Simulation summary

Crystal & Symmetry & Theory & Result \\
\hline
GeHf₃O₈ & P2/m, monoclinic & DFT (PBEsol) & elastic Debye temperature 517.0 K \\
ordered Sc₀.₅In₀.₅N & P4/nmm, tetragonal & SOGGA11 & hole mass (harmonic mean over directions) 0.530 m_e; shear modulus (Hill average) 131.7 GPa; Young's modulus (Hill average) 323.2 GPa; elastic constant C11 385.0 GPa; elastic constant C12 81.33 GPa \\